First-principles data

B3LYP-D4/C-PCM with no outer waters predicts that the aqueous species Fe(CH4N2S)(H2O)5³⁺ (octahedral, sextet, ligand bound by 1 S; ligand, in any protonation state: thiourea) has a Fe-S(ligand) coordination bond length of 2.353 angstrom, a shortest Fe–Ow bond distance of 2.055 angstrom and a greatest iron–oxygen bond length to an aqua ligand of 2.132 angstrom.